According to TASK, H_i near the SiO₂/4H-SiC interface on the polar c-plane faces (1.5 Å into the amorphous SiO2 from interface 2, the C face, (000-1), of 4H-SiC against SiO2, bonded to 2 O at charge +1, bonded to 1 O at charge -1) (remark: one site in one model; a metastable level in HSE06; includes a wider rearrangement of the stack; the H stays a proton, with its electrons on the stack's own atoms; not converged with the cell's size; its depth differs with its charge; the same calculation in HSE06 missed its lab check) has a Fermi level above the 4H-SiC VBM at which charge states 0 and -1 have equal formation energy of 0.84 eV.